BaSb2 (Pa-3, #205) by DFT-PBE (remark: without LO-TO splitting) → highest optical phonon frequency at Γ 199 cm-1
CuPt-ordered GaInAs2 (R3m, #160), -1% biaxial strain in the (0001) plane by DFT-PBE (remark: without LO-TO splitting) → highest optical phonon frequency at Γ 237 cm-1
Cd2SSe (P4/mmm), -0.8% uniaxial strain along [001] by MACE-MPA-0 (machine-learned potential) (remark: without LO-TO splitting) → highest optical phonon frequency at Γ 196 cm-1
Sb4S3Se3 (Pm, #6) by PET-MAD-S 1.6+D3(BJ) (machine-learned potential) (remark: without LO-TO splitting) → highest optical phonon frequency at Γ 315 cm-1